trigonal Hf2Ni4ZnIn(10-10) (P-3m1), thickness t = 7.2 Å; HSE06 hybrid DFT; vacuum work function 3.98 eV